1. Cd<sub>2</sub>SSe [P-4m2, #115], ε<sub>biax</sub> = -2.4% in the (001) plane: PBE+rVV10L hole mass (harmonic mean over directions) 0.187 m_e
2. α-MgCl<sub>2</sub> [R-3m, #166]: HSE06@PBE theoretical band gap 6.93 eV [experimental value: band gap = 9.2 eV]